formula, space group, system, method, remark, result
cyclo[C(CH2CH3)CH2CH2CH2CH2] adsorbed on Al/Ir-terminated IrAl(110), -, -, optB88-vdW//rev-vdW-DF2, the same calculation in rev-vdW-DF2 missed its lab check, formation energy (against CH4(g) and H2(g)) 4.81 eV
InGaZnO4 with an amorphous structure, -, "Ga atom (neighbours O at 1.82, 1.85, 1.85 and 1.88 Å; nearest metal Zn at 2.82 Å), pristine, quenched model 6", LAK ΔSCF on r2SCAN geometries, not checked against measurements; a learned potential made the glass, core-level Ga 2p binding-energy shift (relative to its element's mean in the defect-free film) 0.17 eV
wurtzite GaN, P63mc, Fe on Ga's site, r2SCAN, -, "unpaired electrons (charge +2) 3; unpaired electrons (charge +1) 4; unpaired electrons (charge 0) 5; unpaired electrons (charge -1) 4; local moment on the Fe atom (charge +2, in its PAW sphere) 2.82 μB; local moment on the Fe atom (charge +1, in its PAW sphere) 3.47 μB"
fcc Al with a Σ19 (532)[-111] symmetric tilt grain boundary, -, -, r2SCAN, not checked against measurements, work of separation 1.55 J/m²
the gas-phase dissociative ionization e⁻ + RuOCl4 → RuCl4 + O⁺ + 2 e⁻, -, -, ωB97M-V//ωB97X-D3(BJ), not checked against measurements; a ground state's spin is unsure, thermochemical threshold energy at 0 K 16.68 eV
tetragonal PbTiO3, P4mm, As-for-Ti substitution, DD-RSH-CAM, this method missed its lab check, highest stable charge 1 e; lowest stable charge -1 e
clean W(110) surface, -, "reaction [C6H13S]* + Hf(NMe2)4 → NMe2* + [C6H13S]Hf(NMe2)3 (Hf(NMe2)4 = tetrakis(dimethylamido)hafnium) at a full inhibitor layer of hexanethiol (bound by HexSH → C6H13S* + ½ H2; 6.1 per nm²), 1.48 nm² periodic slab model", rev-vdW-DF2//r2SCAN+rVV10, "not checked against measurements; from a constrained structure, not a true saddle", transition-state energy (relative to the separated reactants) 11.65 eV; activation barrier (from the adsorbed state) 11.98 eV
gas-phase abstraction reaction of Zn(C2H5)2 with CH3 to give Zn(CH3CH)(C2H5) and CH4, -, -, transition-state theory with Eckart tunneling on PBE0-D3(BJ)//ωB97X-D3(BJ), -, "log10 of the rate constant in cm³ molecule⁻¹ s⁻¹ (100 °C, high-pressure limit) -16.0; log10 of the rate constant in cm³ molecule⁻¹ s⁻¹ (200 °C, high-pressure limit) -15.4; log10 of the rate constant in cm³ molecule⁻¹ s⁻¹ (300 °C, high-pressure limit) -14.9; log10 of the rate constant in cm³ molecule⁻¹ s⁻¹ (400 °C, high-pressure limit) -14.6"
the gas-phase ligand exchange WCl6 + Al(C2H5)3 → W(C2H5)Cl5 + Al(C2H5)2Cl, -, -, transition-state theory with Eckart tunneling on ωB97M-V//ωB97X-D3(BJ), not checked against measurements, "log10 of the rate constant in cm³ molecule⁻¹ s⁻¹ (100 °C, high-pressure limit) -24.5; log10 of the rate constant in cm³ molecule⁻¹ s⁻¹ (200 °C, high-pressure limit) -22.7; log10 of the rate constant in cm³ molecule⁻¹ s⁻¹ (300 °C, high-pressure limit) -21.4; log10 of the rate constant in cm³ molecule⁻¹ s⁻¹ (400 °C, high-pressure limit) -20.5"
single-layer NbOBr2 with the NbOI2-type structure, -, "at -2% strain along the metal-oxygen chain axis with the other axis held, relaxed from a polar start", LDA, not checked against measurements; it has no polar well, valence band maximum relative to the vacuum above -5.873 eV; conduction band minimum relative to the vacuum above -5.190 eV
"bare Ge(100), with buckled dimers (p(2×2))", -, "N atom (in C2H6N; bonded to 2 C, and to Ge of the surface) of the adsorbed product of the step SiMe3(NMe2) → SiMe3* + NMe2*, coverage 0.78 per nm²", r2SCAN+rVV10, the product may have lower forms, bond length N-C 1.45 Å; bond length N-Ge (to the surface) 1.87 Å; height above the adsorbate-free surface's top heavy atom 1.3 Å
In2O3 with an amorphous structure, -, "In atom (neighbours O at 2.09, 2.12, 2.14, 2.22, 2.33 and 2.34 Å; nearest metal In at 3.37 Å; 2.57 Å from the defect) at interstitial H (charge +1; as a hydroxyl; nearest metals In at 2.5 Å, In at 2.6 Å, In at 2.7 Å, In at 2.8 Å and In at 3.0 Å)", r2SCAN ΔSCF, "not checked against measurements; a learned potential made the glass; without the cell's charged background, about 0.2 eV higher per unit of positive charge", core-level In 3d binding-energy shift (relative to its element's mean in the defect-free film) -0.04 eV